DFT results

| formula | case | theory | remark | result |
|---|---|---|---|---|
| monolayer of CdCl2 stacked on an identically oriented ZrSe2 monolayer in the AbC BcA arrangement | sites lettered from the bottom, anions in capitals, strained to a common lattice | r2SCAN+rVV10 | not checked against measurements | stacking energy relative to AbC AbC 7.79 meV per unit cell; interlayer gap Δz between the interfacial atomic planes 3.144 Å; ΔV (top vacuum − bottom vacuum) 24.3 mV; interlayer shear frequency ω_S in the rigid-layer model 13.4 cm⁻¹; out-of-plane rigid-layer mode frequency 30.8 cm⁻¹; net number of electrons transferred per unit area from the lower layer to the upper layer -0.71 ×10¹² cm⁻² |
| parallel bilayer of CdI2-type ZnBr2 on ZrS2 midway between AbC AbC and AbC BcA stacking | sites lettered from the bottom, anions in capitals, strained to a common lattice | optB86b-vdW | not checked against measurements; sensitive to the choice of valence shells | stacking energy relative to AbC AbC 17.34 meV per unit cell; interlayer gap Δz between the interfacial atomic planes 3.217 Å |
| a bilayer of HfSSe (S-Hf-Se from the bottom) in AbC CaB stacking | sites lettered from the bottom, anions in capitals | optB86b-vdW | not checked against measurements; sensitive to the choice of valence shells | stacking energy relative to AbC AbC 79.10 meV per unit cell; interlayer gap Δz between the interfacial atomic planes 3.568 Å |
| parallel bilayer of CdI2-type ZnBr2 on SnS2 midway between AbC AbC and AbC BcA stacking | sites lettered from the bottom, anions in capitals, strained to a common lattice | LDA | not checked against measurements | stacking energy relative to AbC AbC 16.52 meV per unit cell; interlayer gap Δz between the interfacial atomic planes 3.157 Å; ΔV (top vacuum − bottom vacuum) 119.2 mV |
| AbC BcA-stacked parallel bilayer of ZnCl2 with the CdI2 layer structure | sites lettered from the bottom, anions in capitals | LDA | not checked against measurements | stacking energy relative to AbC AbC 0.52 meV per unit cell; interlayer gap Δz between the interfacial atomic planes 3.005 Å; interlayer shear frequency ω_S in the rigid-layer model 16.2 cm⁻¹; out-of-plane rigid-layer mode frequency 35.2 cm⁻¹ |
| ZrSSe/PtSe2 heterobilayer (ZrSSe on top, Se-Zr-S from the bottom) with the top layer slid 7/12 of the long cell diagonal from AbC CaB stacking | sites lettered from the bottom, anions in capitals, strained to a common lattice, AbC AbC is at 1/3 | r2SCAN+rVV10 | not checked against measurements | stacking energy relative to AbC AbC 27.31 meV per unit cell; interlayer gap Δz between the interfacial atomic planes 3.223 Å; ΔV (top vacuum − bottom vacuum) 28.8 mV |
| monolayer PtSSe on monolayer SnS2, S-Pt-Se from the bottom, in AbC BcA stacking | sites lettered from the bottom, anions in capitals, strained to a common lattice | rev-vdW-DF2 | not checked against measurements; sensitive to the choice of valence shells | stacking energy relative to AbC AbC 12.20 meV per unit cell; interlayer gap Δz between the interfacial atomic planes 2.867 Å |
| parallel bilayer of MgCl2 on PtS2 with its upper layer shifted 1/6 of the cell's long diagonal from AbC CaB stacking | sites lettered from the bottom, anions in capitals, strained to a common lattice, AbC AbC is at 1/3 | r2SCAN+rVV10 | not checked against measurements | stacking energy relative to AbC AbC 35.50 meV per unit cell; interlayer gap Δz between the interfacial atomic planes 3.482 Å; ΔV (top vacuum − bottom vacuum) 97.5 mV |
| a bilayer of BiTeCl (Cl-Bi-Te from the bottom) on BiTeCl (Te-Bi-Cl from the bottom) in AbC BcA stacking | sites lettered from the bottom, anions in capitals | r2SCAN+rVV10 | not checked against measurements | stacking energy relative to AbC AbC -16.96 meV per unit cell; interlayer gap Δz between the interfacial atomic planes 2.654 Å; interlayer shear frequency ω_S in the rigid-layer model 16.7 cm⁻¹; out-of-plane rigid-layer mode frequency 24.2 cm⁻¹ |
| parallel bilayer of MgCl2 in AbC CaB stacking | sites lettered from the bottom, anions in capitals | HSE06-D3(BJ) on r2SCAN+rVV10 geometries | not checked against measurements; sensitive to the layer spacing, which this method didn't relax | stacking energy relative to AbC AbC 52.95 meV per unit cell |